{"formula": "bare Ru(0001)", "case": "reaction CoCp2 → C10H9Co* + H* (by C-H scission; CoCp2 = bis(cyclopentadienyl)cobalt) at a full inhibitor layer of aniline (bound by aniline → C6H6N* + ½ H2; 1.9 per nm²), less one molecule per cell,, 1.57 nm² cell, gas at 10 Pa", "xc": "transition-state theory on optB88-vdW//r2SCAN+rVV10", "remark": "not checked against measurements; with estimated vibrations", "Arrhenius activation energy of the reaction from the adsorbed state (250 °C) [eV]": 0.24, "log10 of the rate constant of the reaction from the adsorbed state in s⁻¹ (250 °C)": 10.8, "log10 of the reverse rate constant in s⁻¹ (250 °C)": 5.4, "log10 of the reaction probability per collision (250 °C)": 0.0}
{"formula": "native-oxide model for ruthenium consisting of a disordered RuO₂ layer on Ru(0001) with 3.8 OH per square nanometre", "case": "tricarbonyl(1,3-cyclohexadiene)ruthenium adsorbed, 1.57 nm² cell", "xc": "transition-state theory on r2SCAN+rVV10", "remark": "not checked against measurements; a lower, reacted state exists; one patch of a glass that a learned potential made", "Arrhenius activation energy of molecular desorption (250 °C) [eV]": 0.94, "log10 of the prefactor of molecular desorption in s⁻¹ (250 °C)": 17.8, "log10 of the rate constant of molecular desorption in s⁻¹ (150 °C)": 6.6, "log10 of the rate constant of molecular desorption in s⁻¹ (250 °C)": 8.8, "log10 of the rate constant of molecular desorption in s⁻¹ (350 °C)": 10.2, "log10 of the rate constant of molecular desorption in s⁻¹ (450 °C)": 11.2}
{"formula": "clean W(110)", "case": "tris(methylcyclopentadienyl)yttrium adsorbed, 1.13 nm² cell", "xc": "r2SCAN+rVV10", "remark": "crowded by its periodic images; the adsorbed molecule has a nearly broken bond", "change in the cell's dipole moment on adsorption (positive if its positive end points outward) [e Å]": 0.97, "change in work function on adsorption [eV]": -1.56, "zero-point correction to the adsorption energy [eV]": -0.16, "harmonic entropy of adsorption (250 °C, 1 bar) [J/(mol K)]": -234}
{"formula": "hydroxylated monoclinic ZrO2(-111), with 4.5 bridging OH per nm², carrying the product of O-H* + MoCp2H2 → O-MoH2(C5H5)* + CpH", "case": "reaction MoH2(C5H5)* + H2 → MoH3* + CpH, 1.33 nm² cell", "xc": "rev-vdW-DF2//r2SCAN+rVV10", "remark": "not checked against measurements", "reaction energy (from the separated reactants to the adsorbed products) [eV]": 0.17, "reaction energy (from the separated reactants to the separated products) [eV]": 1.71, "desorption energy of the gaseous product [eV]": 1.54}
{"formula": "hydroxylated wurtzite ZnO(0001), with 5.6 bridging OH per nm²", "case": "reaction Hf(NEtMe)4 → Hf(NEtMe)3* + NEtMe* (with further changes of bonds; Hf(NEtMe)4 = tetrakis(ethylmethylamido)hafnium), 1.08 nm² cell", "xc": "r2SCAN+rVV10", "remark": "crowded by its periodic images; the polar slab has an unscreened field", "Bader charge of the reacting Zn atom at the transition state [e]": 1.24, "Bader charge of the reacting O atom at the transition state [e]": -1.31, "Bader charge of the reacting Hf atom at the transition state [e]": 2.57, "Bader charge of the reacting N atom at the transition state [e]": -1.17}
{"formula": "bare TiN(100)", "case": "Mo(CO)6 adsorbed on a full inhibitor layer of 1,3-dimethylimidazol-2-ylidene (bound by IMe → C5H7N2* + ½ H2; 3.4 per nm²), less one molecule per cell,, 1.78 nm² cell", "xc": "transition-state theory on r2SCAN+rVV10", "remark": "not checked against measurements; with estimated vibrations", "Arrhenius activation energy of molecular desorption (250 °C) [eV]": 1.08, "log10 of the prefactor of molecular desorption in s⁻¹ (250 °C)": 18.9, "log10 of the rate constant of molecular desorption in s⁻¹ (150 °C)": 6.0, "log10 of the rate constant of molecular desorption in s⁻¹ (250 °C)": 8.5, "log10 of the rate constant of molecular desorption in s⁻¹ (350 °C)": 10.1}
{"formula": "a-Al₂O₃ (7.2 OH/nm²) bearing O-Ru(EtCp)* formed by O-H* + Ru(EtCp)(NC4H4) → O-Ru(EtCp)* + C4H4NH", "case": "reaction Ru(EtCp)* + H2 → RuH(EtCp)* + H* (with that H on an atom that held the fragment), 1.11 nm² cell, gas at 10 Pa", "xc": "transition-state theory on r2SCAN+rVV10", "remark": "not checked against measurements; one patch of a glass that a learned potential made; the precursor's own reaction is doubtful; the product can fall back, so it assumes a further step that takes 1 s; the reference surface relaxed to a lower form; the slab has a lower form", "log10 of the net rate per site in s⁻¹, ignoring competing reactions (150 °C)": -20.2, "log10 of the net rate per site in s⁻¹, ignoring competing reactions (250 °C)": -18.3, "log10 of the net rate per site in s⁻¹, ignoring competing reactions (350 °C)": -17.1, "log10 of the net rate per site in s⁻¹, ignoring competing reactions (450 °C)": -16.2}
{"formula": "β-Si3N4(0001) with 6.0 Si-H and 6.0 NH per nm²", "case": "reaction Si-H* + Hf(NMe2)4 → Si-NMe2* + HfH(NMe2)3 (Hf(NMe2)4 = tetrakis(dimethylamido)hafnium), 1.50 nm² cell", "xc": "HSE06-D3(BJ)//r2SCAN+rVV10", "remark": "not checked against measurements", "reaction energy (from the separated reactants to the adsorbed products) [eV]": -0.18, "reaction energy (from the separated reactants to the separated products) [eV]": 0.23, "desorption energy of the gaseous product [eV]": 0.41}
{"formula": "0.50 ML O/Mo(110) in the (2×1) phase (3-fold hollow sites)", "case": "reaction HfCp(NMe2)3 → C11H22HfN3* + H* (by C-H scission, on the surface's metal atoms; HfCp(NMe2)3 = (cyclopentadienyl)tris(dimethylamido)hafnium), 1.12 nm² cell", "xc": "optB88-vdW//r2SCAN+rVV10", "remark": "r2SCAN+rVV10 missed its lab check on barriers; a lower path may exist; crowded by its periodic images; other bonds change too", "activation barrier (from the adsorbed state) [eV]": 0.73}
{"formula": "clean Cu(111)", "case": "HfCl4 adsorbed on a full inhibitor layer of p-toluidine (bound by toluidine → C7H8N* + ½ H2; 4.0 per nm²), 1.48 nm² cell", "xc": "optB88-vdW//r2SCAN+rVV10", "remark": "not checked against measurements", "molecular adsorption energy (negative if bound) [eV]": -0.47}
{"formula": "amorphous InGaZnO4 with 6.9 OH per nm²", "case": "(cyclopentadienyl)tris(dimethylamido)hafnium adsorbed, 1.16 nm² cell", "xc": "ωB97M-V//r2SCAN+rVV10", "remark": "not checked against measurements; one patch of a glass that a learned potential made; the slab has a lower form", "molecular adsorption energy (negative if bound) [eV]": -2.64}
{"formula": "clean distorted cubic-phase TaN(100)", "case": "reaction SiMe3(NMe2) → C5H14NSi* + H* (by C-H scission, on the surface's metal atoms; SiMe3(NMe2) = (dimethylamino)trimethylsilane), 1.54 nm² cell", "xc": "r2SCAN+rVV10", "remark": "a structure isn't fully relaxed; the ideal slab's distortion is peculiar to this cell", "C-H distance at the transition state (a bond that the reaction breaks) [Å]": 1.45, "lower bound on the transition state's imaginary frequency [cm-1]": 1114, "zero-point correction to the transition-state energy (relative to the separated reactants) [eV]": -0.08}
{"formula": "α-cristobalite SiO₂(101) surface with 4.9 OCH₃ groups per nm²", "case": "tricarbonyl(trimethylenemethane)ruthenium adsorbed, 1.63 nm² cell", "xc": "r2SCAN+rVV10", "remark": "not checked against measurements", "molecular adsorption energy (negative if bound) [eV]": -0.53}
{"formula": "amorphous HfO₂ surface with an OH density of 6.7 nm⁻²", "case": "tetrakis(dimethylamido)hafnium adsorbed on a full inhibitor layer of FC6H4NH2 (bound by FC6H4NH2 + OH* → C6H5NF* + H2O; 3.3 per nm²), 1.19 nm² cell, gas at 10 Pa", "xc": "transition-state theory on ωB97M-V//r2SCAN+rVV10", "remark": "not checked against measurements; one patch of a glass that a learned potential made; with estimated vibrations", "log10 of the equilibrium fractional coverage by the intact molecule, ignoring reactions (250 °C)": -7.0}
{"formula": "hydroxylated hexagonal La₂O₃(0001) (10.0 OH/nm²)", "case": "reaction Ru(tmm)(CO)3 → Ru(tmm)(CO)2* + CO (Ru(tmm)(CO)3 = tricarbonyl(trimethylenemethane)ruthenium) at a full inhibitor layer of aniline (bound by aniline + OH* → C6H6N* + H2O; 3.3 per nm²), less one molecule per cell,, 1.20 nm² cell, gas at 10 Pa", "xc": "transition-state theory on HSE06-D3(BJ)//r2SCAN+rVV10", "remark": "not checked against measurements; the slab has a lower form; the surface has many forms, and lower ones may exist; with estimated vibrations", "log10 of the rate constant of the reaction from the adsorbed state in s⁻¹ (250 °C)": -6.5}
{"formula": "bare Pnma-NiSi(010) (b < a, c)", "case": "reaction [C6H5N]H* + Hf(NMe2)4 → [C6H5N]Hf(NMe2)3* + HNMe2 (Hf(NMe2)4 = tetrakis(dimethylamido)hafnium) at a full inhibitor layer of aniline (bound by aniline → C6H6N* + H*; 2.7 per nm²), less one molecule per cell,, 1.13 nm² cell, gas at 10 Pa", "xc": "transition-state theory on rev-vdW-DF2//r2SCAN+rVV10", "remark": "not checked against measurements; the slab has a lower form; with estimated vibrations", "log10 of the net rate per site in s⁻¹, ignoring competing reactions (150 °C)": -2.6, "log10 of the net rate per site in s⁻¹, ignoring competing reactions (250 °C)": -3.5, "log10 of the net rate per site in s⁻¹, ignoring competing reactions (350 °C)": -4.0}
{"formula": "native oxide of Co metal (wurtzite CoO(0001) model, 5.7 bridging OH groups per nm²)", "case": "reaction Mo(C6H6)2 → Mo(C6H6)* + C6H6, 1.40 nm² cell", "xc": "r2SCAN+rVV10", "remark": "not checked against measurements; a structure isn't fully relaxed", "reaction energy (from the separated reactants to the adsorbed products) [eV]": -0.35, "reaction energy (from the separated reactants to the separated products) [eV]": -0.33}
{"formula": "bare C54-TiSi2(001)", "case": "reaction C4H10O3P* + H2O → BuPO3H2 + OH* at a full inhibitor layer of butylphosphonic acid (bound by BuPO3H2 → PC4H10O3* + H*; 3.8 per nm²), 1.57 nm² cell", "xc": "r2SCAN+rVV10", "remark": "this method missed its lab check on layers' densities and losses; the saddle may be that of another motion; the slab has a lower form", "transition-state energy (relative to the separated reactants) [eV]": 0.01}
{"formula": "clean Co(0001)", "case": "reaction [C4H9O3P]H* + Hf(NMe2)4 → [C4H9O3P]Hf(NMe2)3* + HNMe2 (Hf(NMe2)4 = tetrakis(dimethylamido)hafnium) at a full inhibitor layer of butylphosphonic acid (bound by BuPO3H2 → PC4H10O3* + ½ H2; 5.4 per nm²), 1.47 nm² cell", "xc": "r2SCAN+rVV10", "remark": "not checked against measurements; a structure isn't fully relaxed; from a constrained structure, not a true saddle", "transition-state energy (relative to the separated reactants) [eV]": 3.36, "activation barrier (from the adsorbed state) [eV]": 3.94}
{"formula": "Si(100)-(2×1), with one NH2 and one H on each dimer, and every NH2 on the same side of the row versus amorphous SiO2 with 4.1 OH per nm²", "case": "initial uptake of bis(cyclopentadienyl)ruthenium with no inhibitor, precursor at 10 Pa", "xc": "transition-state theory on r2SCAN+rVV10 (no better than guessing on published processes)", "remark": "this method missed its lab check on sticking probabilities; first steps on ideal surfaces, not a film's selectivity; one patch of a glass that a learned potential made; the slab has a lower form; this approach missed its lab check on selectivity; uptake on nitrided Si may be too high", "log10 of the uptake rate on nitrided Si over that on SiO2 (150 °C)": -4.2, "log10 of the uptake rate on nitrided Si over that on SiO2 (250 °C)": -4.0, "log10 of the uptake rate on nitrided Si over that on SiO2 (350 °C)": -3.9}
{"formula": "clean CoSi₂(111) whose top three atomic planes are Si, Co and Si, in that order", "case": "MoCl5 adsorbed on a full inhibitor layer of (dimethylamino)trimethylsilane (bound by SiMe3(NMe2) → SiC5H14N* + H*; 2.7 per nm²), 1.10 nm² cell", "xc": "transition-state theory on r2SCAN+rVV10", "remark": "not checked against measurements; the adsorbed precursor is ionized, so this holds only at about one per cell; with estimated vibrations", "Arrhenius activation energy of molecular desorption (400 °C) [eV]": 0.99, "log10 of the prefactor of molecular desorption in s⁻¹ (400 °C)": 16.8, "log10 of the rate constant of molecular desorption in s⁻¹ (250 °C)": 7.3, "log10 of the rate constant of molecular desorption in s⁻¹ (400 °C)": 9.4, "log10 of the rate constant of molecular desorption in s⁻¹ (550 °C)": 10.8}
{"formula": "amorphous WO₃ with 4.1 × 10¹⁴ OH/cm² (model of W native oxide)", "case": "tetrakis(dimethylamido)hafnium adsorbed on a full inhibitor layer of 3-hexyne (bound by hexyne + H* → C6H11*; 2.7 per nm²), 1.46 nm² cell", "xc": "transition-state theory on HSE06-D3(BJ)//r2SCAN+rVV10", "remark": "not checked against measurements; a structure isn't fully relaxed; one patch of a glass that a learned potential made; with estimated vibrations", "log10 of the rate constant of molecular desorption in s⁻¹ (150 °C)": 12.0}
{"formula": "amorphous MoO3 with 4.1 OH per nm² (a model of molybdenum's native oxide)", "case": "reaction [C4H9O3P]H* + Ru(EtCp)2 → [C4H9O3P]Ru(EtCp)* + EtCpH (Ru(EtCp)2 = bis(ethylcyclopentadienyl)ruthenium) at a full inhibitor layer of butylphosphonic acid (bound by BuPO3H2 + OH* → PC4H10O3* + H2O; 3.4 per nm²), 1.46 nm² cell", "xc": "rev-vdW-DF2//r2SCAN+rVV10", "remark": "not checked against measurements; a structure isn't fully relaxed; may be too low, as electrons probably enter the slab's coarsely sampled conduction band; one patch of a glass that a learned potential made", "reaction energy (from the separated reactants to the adsorbed products) [eV]": 0.66}
{"formula": "Si(110):H with one Si–H bond per top-layer atom", "case": "reaction Ru(tmm)(CO)3 → Ru(tmm)(CO)2* + CO (Ru(tmm)(CO)3 = tricarbonyl(trimethylenemethane)ruthenium), 1.25 nm² cell, gas at 10 Pa", "xc": "transition-state theory on HSE06-D3(BJ)//r2SCAN+rVV10", "remark": "r2SCAN+rVV10 missed its lab check on sticking probabilities", "log10 of the net rate per site in s⁻¹, ignoring competing reactions (150 °C)": -16.4, "log10 of the net rate per site in s⁻¹, ignoring competing reactions (250 °C)": -13.2, "log10 of the net rate per site in s⁻¹, ignoring competing reactions (350 °C)": -11.0, "log10 of the net rate per site in s⁻¹, ignoring competing reactions (450 °C)": -9.4}